Simulation summary

formula	symmetry	theory	energy of mixing from SnGeO4 and ZrGeO4 in the I-4m2 structure [meV/atom]
ZrSnGe2O8	C222	vdW-DF-C09	5.013